Compound, Symmetry, System, Method, Remark, Result
"dried non-crystalline SiO₂ with strained, surface-exposed Si and free OH at an areal density of 1.4 nm⁻²", -, "Zr atom (bonded to 4 N, and to O of the surface) of intact adsorbed Zr(NMe2)4, coverage = 0.69/nm2", HSE06 ΔSCF on r2SCAN+rVV10 geometries, "not checked against measurements; one small patch, and a learned potential made the glass; the surface is metastable, as it has a lower form; less sure for a transition metal in a compound", Zr 3d5/2 CLS relative to Zr bonded to 4 N in gaseous TDMAZ 1.99 eV
amorphous In-Ga oxide (In:Ga = 1:1), -, "O atom (neighbours Ga at 1.82 Å (which has 4 O), In at 2.07 Å (5 O), In at 2.09 Å (6 O)), defect-free, quenched sample 7, 1 eV broadening, energy scale calibrated to ZnO's measured peak", r2SCAN with a full core hole, such values missed their lab check; a learned potential made the glass, "E_onset (O K-edge, σ = 0.25 Mb) 532.13 eV; O K-edge XAS centroid (528–548 eV) 538.69 eV; energy position of peak 1 of 3 in the O K-edge X-ray absorption near-edge structure 533.4 eV; absorption peak position E_peak at the O K edge (peak 2 of 3) 538.7 eV; energy of the 3rd of 3 peaks in the O K-edge XAS spectrum 545.1 eV"
gas-phase reaction LaCp2Ph → LaCp2 + Ph, -, -, a collision-limit estimate on r2SCAN-D4//PBE0-D3(BJ), not checked against measurements, log10 of the upper limit to the high-pressure-limit rate constant (s⁻¹) at 200 °C -13.5; log10 of the upper limit to the high-pressure-limit rate constant (s⁻¹) at 300 °C -7.7; log10 of the upper limit to the high-pressure-limit rate constant (s⁻¹) at 400 °C -3.6
N penetration into CoSi(100) (Co/Si termination), -, "5.1 at./nm² of adsorbed N (4 per simulation cell), weakest-bound atom migrating from the shallower (≤ 2.15 Å) to the deeper (2.15–4.3 Å) subsurface region, most stable site in each, others as surface spectators", BEEF-vdW + harmonic transition-state theory on rescaled rev-vdW-DF2 geometries and vibrations, "not checked against measurements; magnetic, but relaxed without spin; the saddle leads to a state with another adatom moved", log₁₀[k(200 °C)/s⁻¹] -13.2; log₁₀[k(300 °C)/s⁻¹] -8.6; log₁₀[k(400 °C)/s⁻¹] -5.4
"α-AlF₃(011̄2), six-coordinated site", -, "reaction Al(THF)* + THF(g) → Al(THF)2* at a top Al atom (originally bonded to 6 F), surface unit cell of 1.92 nm²", HSE06-D3(BJ)//r2SCAN+rVV10, not checked against measurements; a state may be metastable, reaction energy of ligand uptake -0.14 eV
zinc-blende AlAs, -, "oxygen incorporated on the arsenic sublattice next to a vacant aluminum site, charge 0, C3v symmetry, local vibrational mode: the 5th highest of 5, 2-fold degenerate, in a phonon gap", DFT (r2SCAN), the ground state's spin is unsure, squared amplitude of the normalized mass-weighted eigenvector on a nearby As atom (3rd largest value among 3 such atoms) 0.05
baddeleyite (ZrO₂), -, "aluminum incorporated on the zirconium sublattice next to calcium incorporated on the zirconium sublattice, q = -3", DFT (r2SCAN), such values missed their lab check, "initial-state chemical shift of the oxygen 1s binding energy for one atom 0.9 Å from the centre of the defect, referenced to the perfect lattice -1.46 eV; initial-state chemical shift of the oxygen 1s binding energy for one atom 2.2 Å from the centre of the defect, referenced to the perfect lattice -0.62 eV; initial-state chemical shift of the oxygen 1s binding energy for one atom 2.4 Å from the centre of the defect, referenced to the perfect lattice -0.70 eV; initial-state chemical shift of the oxygen 1s binding energy for one atom 2.5 Å from the centre of the defect, referenced to the perfect lattice -0.82 eV; initial-state ΔBE(O 1s) w.r.t. perfect crystal (one atom at r = 3.1 Å from defect center, 3rd highest value of 3 site types at this r) -1.02 eV; oxygen 1s initial-state chemical shift in binding energy, referenced to the perfect lattice, for the atom with the 2nd highest value among 3 distinct kinds lying 3.1 Å from the centre of the defect -0.76 eV"
clean Si(001)-2×1, -, "band of the Ge-H stretch of GeH2 bonded to Ge (the lower in wavenumber of 2 such; one mode per cell) at the reacting site after the step Ge2H6(g) → Ge2H5* + H* (at the two atoms of one dimer (bare Si and bare Ge)), 2.4 nm² cell", DFT (PBEsol), the product may have lower forms, average length of the stretching bonds 1.549 Å
ZnF₂ (101), -, "reaction Zn* + 2 F* + SiCl4(g) → Zn vacancy + ZnFCl(g) + SiFCl3(g) at a top Zn atom (originally bonded to 5 F), surface unit cell of 1.32 nm²", RPBE//r2SCAN+rVV10, r2SCAN+rVV10 missed its lab check on which materials etch, overall ΔE per removed atom 0.97 eV
O_i point defect near the interface of a-HfO₂ on a-InGa₃Zn₂O₈, -, "2.5 Å into the amorphous HfO2 from interface 1, bonded to 2 Hf + 1 O at charge +2, bonded to 3 Hf + 1 Zn at charge -2, Fermi level at the VBM of amorphous InGa3Zn2O8, against O2 molecules", DFT (r2SCAN), one site in one model; its depth differs with its charge; not checked against measurements, formation energy of the +2 charge state 0.05 eV
"hydroxylated α-Al2O3(0001), with 15.3 bridging OH per nm²", -, "surface O atom (bonded to H and 2 Al, and to Al of the adsorbate; 0.1 Å above the adsorbate-free surface's top heavy atom) beside the adsorbed product of the step (O)2AlCl* + H2O → (O)2Al(OH)* + HCl (earlier: AlCl3 monomer binds at O-H and loses Cl as HCl, then the grafted group loses Cl as HCl to another O-H), coverage 0.73 per nm²", r2SCAN on r2SCAN+rVV10 geometries, the product may have lower forms, "Bader atomic charge q(O) in the electronic ground state -1.52 e; Bader charge on O in the core-hole state, including the charge of the hole -0.93 e"
reaction Ir(cod)(Cp)* + O* → Ir(cyclo[CCH2CH2CHCHCH2CH2CH])(Cp)* + OH* on Ir(211) precovered with 7.7 O per nm², -, "1.82 nm² cell, cod: 1,5-cyclooctadiene", optB88-vdW//rev-vdW-DF2, the same calculation in rev-vdW-DF2 missed its lab check on clean surfaces' barriers, transition-state energy relative to the separately adsorbed reactants 1.00 eV
monoclinic HfO₂, -, "yttrium incorporated on the hafnium sublattice next to copper at an interstitial site, charge +1, spin 1/2, about C1 symmetry, nucleus: O with 1 Cu at 1.92 Å and 3 Hf at 2.14 to 2.21 Å, 1.92 Å from the atom with the most spin", hybrid DFT (HSE06), -, ¹⁷O isotropic hyperfine coupling constant -40.5 MHz; electron–nuclear dipolar coupling constant T for ¹⁷O (A∥ = A_iso + 2T) -16.4 MHz; ¹⁷O quadrupole coupling constant -3.19 MHz; asymmetry parameter of the electric-field-gradient (EFG) tensor 0.89; spin density integrated over the atom's Voronoi cell 0.090 electrons; integrated s spin density inside the atomic PAW sphere 0.005 electrons
"InGaZnO₄ (amorphous, low density, 4.75 g/cm³)", -, "O atom (neighbours Ga at 1.86 Å (which has 4 O), Ga at 1.87 Å (4 O), In at 2.17 Å (5 O); 2.55 Å from the defect) at an O vacancy (charge +2; the missing O was bonded to 3 In and 1 Ga; nearest metals In at 2.0 Å, In at 2.2 Å, Ga at 2.4 Å, In at 2.8 Å and Zn at 3.6 Å)", LAK on r2SCAN geometries, such values missed their lab check; a learned potential made the glass; includes a lasting rearrangement of the glass, C_Q(¹⁷O) 2.43 MHz; EFG tensor asymmetry 0.25
Ti₂CN, I4₁/amd, "migration of the tin interstitial, atomically ordered alloy", RPBE on r2SCAN geometries, not checked against measurements, "barrier to migration parallel to the (001) plane 2.69 eV; activation energy for migration in three dimensions 2.88 eV; formation energy of the highest transition state for Sn migration, referenced to bulk Sn 14.56 eV"
"(OH + H)/AlN(101̄0) (one Al-OH bond per top Al, one N-H bond per top N)", -, "F atom (bonded to W, and to Al of the surface; accepting an H bond from N) of intact adsorbed WF6, coverage = 1.08/nm2", PBEsol ΔSCF on r2SCAN+rVV10 geometries, "its lab check passed, but had no case like this; the surface is metastable, as it has a lower form; partly dissociated, with a bond stretched by over 18%; at best metastable, as a reacted form is lower; a bond of the surface opens", "EB(F 1s) (adsorbate-free surface E_vac = 0, calibrated to one experimental line) 690.80 eV"